How well do first-principles methods describe Sr6Ga5N (R-3c)?

### Lattice constant a
| source | value | notes |
|---|---|---|
| lab | 7.58 Å | trigonal |
| r2SCAN | 7.547 Å | calculated |

### Lattice constant c
| source | value | notes |
|---|---|---|
| lab | 40.413 Å | trigonal |
| r2SCAN | 40.28 Å | calculated |

### Density
| source | value | notes |
|---|---|---|
| lab | 4.4 g/cm³ | trigonal, calculated from X-ray cell |
| r2SCAN | 4.45 g/cm³ | calculated |